DFT results

CH3CCHC adsorbed on Si-terminated HfSi(210) (axes b < c < a) | rev-vdW-DF2 | nearest-neighbour C_ads–Si_surf distance 1.94 Å | nearest-neighbour C_ads–Hf_surf distance 2.15 Å | nearest-neighbour H_ads–Hf_surf distance 2.19 Å | longest carbon-carbon bond length in the adsorbate 1.52 Å | d_max(C-H) within the adsorbate 1.13 Å